compound, system, theory, remark, result
gas-phase reaction SiH2Cl2 + HN(CH3)2 → SiHCl2N(CH3)2 + H2, -, ωB97M-V//ωB97X-D3(BJ), -, reaction enthalpy ΔHr (298 K) -68.6 kJ/mol; ΔGr at 1 bar and 100 °C -54.0 kJ/mol; ΔGr at 1 bar and 200 °C -50.1 kJ/mol; ΔGr at 1 bar and 300 °C -46.5 kJ/mol; ΔGr at 1 bar and 400 °C -43.0 kJ/mol
gas-phase silylation Ir(acac)(CO)2 + Si2H6 → Ir(SiH3)(CO)2 + SiH3OC(CH3)(CHC(CH3)(O)), acac: acetylacetonate, PW6B95-D3(BJ)//ωB97X-D3(BJ), not checked against measurements, reaction enthalpy ΔHr (298 K) 83.1 kJ/mol
gas-phase reaction Ru(acac)3 + HF → RuF(acac)2 + Hacac, acac: acetylacetonato, ωB97M-V//PBE0-D3(BJ), not checked against measurements, "ΔrH(298 K) 123.2 kJ/mol; ΔrG (298 K, 1 bar) 101 kJ/mol; ΔrG (500 K, 1 bar) 85 kJ/mol; ΔrG (700 K, 1 bar) 69 kJ/mol"
gas-phase reaction Hf(CH3)2Cp2 → Hf(CH3)Cp2 + CH3, -, r2SCAN+rVV10//PBE0-D3(BJ), not checked against measurements, "heat of reaction, ΔH, at 298 K 264.2 kJ/mol"
gas-phase reaction ZnCl(NMe2) → ZnHCl + MeN=CH2, -, PBE0-D3(BJ), not checked against measurements, "ΔrH(298 K) 96.7 kJ/mol; reaction entropy change at 298 K, 1 bar 145 J/(mol K)"
gas-phase reaction PH2(hmds) → PH + SiMe3(NHSiMe3), hmds: bis(trimethylsilyl)amido, ωB97M-V//PBE0-D3(BJ), not checked against measurements, "ΔrH(298 K) 207.9 kJ/mol; ΔrG (298 K, 1 bar) 158 kJ/mol; ΔrG (500 K, 1 bar) 124 kJ/mol; ΔrG (700 K, 1 bar) 91 kJ/mol"
gas-phase reaction MoOCl4 + Si(OH)(CH3)(OSiH3)2 → Mo(OSi(CH3)(OSiH3)2)(OH)Cl4, second reactant: a molecular model of a silanol beside a methyl; surface modeled: a low-k organosilicate, r2SCAN-D4//ωB97X-D3(BJ), not checked against measurements, reaction enthalpy ΔHr (298 K) 11.3 kJ/mol
insertion reaction SiH3N(CH3)2 + SiF2 → CH3N(CH3)SiH2SiHF2 in the gas phase, -, r2SCAN-D4//ωB97X-D3(BJ), -, reaction enthalpy ΔHr (298 K) -138.1 kJ/mol
gas-phase reaction ZrCp(NMe2)3 + H2O → Zr(NMe2)3(OH) + CpH, -, PBE0-D3(BJ), not checked against measurements, "ΔrH(298 K) 27.7 kJ/mol; reaction entropy change at 298 K, 1 bar 66 J/(mol K)"
gas-phase oxidative addition of H2 to Co(CO)3 to form CoH2(CO)3, -, PBE0-D3(BJ)//ωB97X-D3(BJ), "the same calculation in ωB97M-V missed its lab check on transition metals' reaction enthalpies; a species has a lower, rearranged form; the path may end in a higher isomer of the product", reaction enthalpy ΔHr (298 K) 14.1 kJ/mol
gas-phase reaction Ta(OEt)5 → TaH(OEt)4 + MeCHO, -, ωB97M(2)//PBE0-D3(BJ), not checked against measurements, ΔrH(298 K) 195.9 kJ/mol
gas-phase reaction Al(C2H5)2(hfac) → Al(CF2C(O)CHC(CF3)O)(C2H5) + CH3CH2F, hfac: hexafluoroacetylacetonate, ωB97M(2)//PBE0-D3(BJ), not checked against measurements, "heat of reaction, ΔH, at 298 K 112.9 kJ/mol"
gas-phase reaction MoCp(CO)2(NO) → Mo(CO)2(NO) + Cp, -, ωB97M-V//PBE0-D3(BJ) in PySCF, "not checked against measurements; unsure, as CCSD(T) disagrees", "heat of reaction, ΔH, at 298 K 508.7 kJ/mol"
ligand-exchange pathway from MoCl5 + SiH2I2 to MoCl4I + SiH2ClI in the gas phase, -, PW6B95-D3(BJ)//ωB97X-D3(BJ), not checked against measurements, reaction enthalpy ΔHr (298 K) -28.1 kJ/mol
gas-phase reaction CH3CHNH → CH2CHNH + H, -, ωB97M(2)//PBE0-D3(BJ), not checked against measurements, "heat of reaction, ΔH, at 298 K 387.3 kJ/mol"
the gas-phase reaction AlI3 + HF → AlFI2 + HI, -, PBE0-D3(BJ), -, "ΔrH(298 K) -19.8 kJ/mol; reaction entropy change at 298 K, 1 bar 15 J/(mol K)"
ligand-exchange pathway from SiF4 + SiH3N(CH3)2 to SiF3N(CH3)2 + SiH3F in the gas phase, -, ωB97M-V//ωB97X-D3(BJ), not checked against measurements, reaction enthalpy ΔHr (298 K) -15.3 kJ/mol; ΔGr at 1 bar and 100 °C -18.2 kJ/mol; ΔGr at 1 bar and 200 °C -18.5 kJ/mol; ΔGr at 1 bar and 300 °C -18.8 kJ/mol; ΔGr at 1 bar and 400 °C -19.0 kJ/mol
gas-phase reaction HfCp2Cl2 + Si(OH)(CH3)(OSiH3)2 → Hf(OSi(CH3)(OSiH3)2)Cp2Cl + HCl, second reactant: a molecular model of a silanol beside a methyl; surface modeled: a low-k organosilicate, ωB97M-V//ωB97X-D3(BJ), not checked against measurements, reaction enthalpy ΔHr (298 K) -4.6 kJ/mol; ΔGr at 1 bar and 100 °C 20.0 kJ/mol; ΔGr at 1 bar and 200 °C 27.1 kJ/mol; ΔGr at 1 bar and 300 °C 34.3 kJ/mol; ΔGr at 1 bar and 400 °C 41.4 kJ/mol
the gas-phase ligand exchange MoO2I2 + AlH3 → MoH(O)2I + AlH2I, -, r2SCAN-D4//ωB97X-D3(BJ), not checked against measurements, reaction enthalpy ΔHr (298 K) -11.7 kJ/mol
gas-phase abstraction Ru(CH2CHCHCH2)(PhEt) + CH3 → Ru(cyclo[C(CH2CH2)CHCHCHCHCH])(CH2CHCHCH2) + CH4, PhEt: ethylbenzene, r2SCAN-D4//ωB97X-D3(BJ), the same calculation in ωB97M-V missed its lab check on transition metals' reaction enthalpies, reaction enthalpy ΔHr (298 K) -17.9 kJ/mol
gas-phase reaction In(OEt)3 + NH3 → In(NH2)(OEt)2 + EtOH, -, PBE0-D3(BJ), not checked against measurements, "ΔrH(298 K) 14.8 kJ/mol; reaction entropy change at 298 K, 1 bar 23 J/(mol K)"
the gas-phase abstraction Pt(CH3)2(cod) + OH → Pt(cyclo[CH2CH2CHCHCH2CHCHCH])(CH3)2 + H2O, "cod: 1,5-cyclooctadiene", ωB97M-V//ωB97X-D3(BJ), this method missed its lab check on transition metals' reaction enthalpies, reaction enthalpy ΔHr (298 K) -115.9 kJ/mol; ΔGr at 1 bar and 100 °C -123.7 kJ/mol; ΔGr at 1 bar and 200 °C -125.8 kJ/mol; ΔGr at 1 bar and 300 °C -128.0 kJ/mol; ΔGr at 1 bar and 400 °C -130.2 kJ/mol
gas-phase oxidative addition Ir(hfac)(CO) + NH3 → IrH(hfac)(NH2)(CO), hfac: hexafluoroacetylacetonate, ωB97M-V//ωB97X-D3(BJ), "this method missed its lab check on transition metals' reaction enthalpies; a species has a lower, rearranged form", reaction enthalpy ΔHr (298 K) -137.8 kJ/mol; ΔGr at 1 bar and 100 °C -78.9 kJ/mol; ΔGr at 1 bar and 200 °C -63.0 kJ/mol; ΔGr at 1 bar and 300 °C -47.3 kJ/mol; ΔGr at 1 bar and 400 °C -31.8 kJ/mol
gas-phase reaction Al(CH3CH(CH2)CH3)3 → Al(CH3CH(CH2)CH3)2(CH3CHCH2) + CH3, -, CCSD(T)//PBE0-D3(BJ), not checked against measurements, "heat of reaction, ΔH, at 298 K 322.9 kJ/mol"
gas-phase reaction GaMe2(OEt) → GaHMe2 + MeCHO, -, PBE0-D3(BJ), not checked against measurements, "ΔrH(298 K) 135.8 kJ/mol; reaction entropy change at 298 K, 1 bar 163 J/(mol K)"
the gas-phase reaction AlCl2(OiPr) → AlHCl2 + Me2CO, -, CCSD(T)//PBE0-D3(BJ), not checked against measurements, ΔrH(298 K) 180.9 kJ/mol
gas-phase reaction Rh(EtCp)(chd) → Rh(EtCp) + chd, "chd: 1,3-cyclohexadiene", rev-vdW-DF2//PBE0-D3(BJ), not checked against measurements, "heat of reaction, ΔH, at 298 K 355.9 kJ/mol"
gas-phase formation of Rh(SiCl3)(CO)2 and HCl from RhCl(CO)2 and SiHCl3 by silylation, -, r2SCAN-D4//ωB97X-D3(BJ), not checked against measurements, reaction enthalpy ΔHr (298 K) 16.5 kJ/mol
the gas-phase reaction SiH3(NHEt) → SiH3(NH2) + C2H4, -, PBE0-D3(BJ), not checked against measurements, "ΔrH(298 K) 80.6 kJ/mol; reaction entropy change at 298 K, 1 bar 150 J/(mol K)"
the gas-phase reaction In(NEt2)3 → In(NHEt)(NEt2)2 + C2H4, -, CCSD(T)//PBE0-D3(BJ), not checked against measurements, ΔrH(298 K) 72.3 kJ/mol
gas-phase formation of MoO(SiH3)Cl3 and SiH3Cl from MoOCl4 and Si2H6 by silylation, -, PBE0-D3(BJ)//ωB97X-D3(BJ), not checked against measurements, reaction enthalpy ΔHr (298 K) -54.8 kJ/mol
gas-phase reaction CH3C(CH3)O → CH3C(CH2)O + H, -, ωB97M-V//PBE0-D3(BJ), not checked against measurements, "heat of reaction, ΔH, at 298 K 401.4 kJ/mol"